{"formula": "chalcopyrite ZnSiAs₂", "case": "uniaxially strained by +2.4% along [001]", "xc": "N12", "calculated Eg^dir [eV]": 1.085, "experimental value": "unstrained ZnSiAs2 (chalcopyrite, I-42d): smallest direct gap 2.13 eV (298 K)"}
{"formula": "C₁₂H₁₄N₄O₂", "sg": "P2₁/c, monoclinic", "case": "at 6 GPa", "xc": "HSE06+D3", "calculated Eg^dir [eV]": 4.182}
{"formula": "zirconium selenide ZrSe₃", "sg": "Cmcm, orthorhombic", "case": "ε_biax = -1% in the (010) plane", "xc": "HSE06+D3(BJ)", "calculated Eg^dir [eV]": 1.240}
{"formula": "C₅OsSe₅", "sg": "C2/c, monoclinic", "xc": "evGW0@r2SCAN", "calculated Eg^dir [eV]": 2.460}
{"formula": "C10H12N2O8S2", "sg": "P-1", "xc": "HSE06+D3", "calculated Eg^dir [eV]": 5.220}
{"formula": "intermetallic Cs₂AuBi", "sg": "Cmcm, orthorhombic", "xc": "evGW0@r2SCAN", "calculated Eg^dir [eV]": 1.626}
{"formula": "gold aluminum gallium sulfide Au₂AlGaS₄", "sg": "I222, orthorhombic", "xc": "r2SCAN0", "calculated Eg^dir [eV]": 2.847}
{"formula": "Ge₃Si₅", "sg": "Pmm2, orthorhombic", "xc": "HSE06", "calculated Eg^dir [eV]": 1.161}
{"formula": "ScZrNO₂", "sg": "I2₁2₁2₁, orthorhombic", "case": "at 8 GPa", "xc": "DD-r2SCANH", "calculated Eg^dir [eV]": 4.172}
{"formula": "Ba₃As₂Sb", "sg": "P-62m, hexagonal", "case": "under biaxial strain of -3.6% in the (10-10) plane, other dimensions fixed", "xc": "HSE06", "calculated Eg^dir [eV]": 1.064, "mean in-plane normal stress in the tension-positive convention [GPa]": -3.049}
{"formula": "Li₄HF₃", "sg": "Pm-3m, cubic", "xc": "evGW0@PBEsol", "calculated Eg^dir [eV]": 11.16}
{"formula": "strontium titanium oxide SrTiO₃", "sg": "P4mm, tetragonal", "xc": "HSE06", "calculated Eg^dir [eV]": 3.690, "experimental value": "SrTiO3 (cubic perovskite): smallest direct gap 3.75 eV (Γ-Γ)"}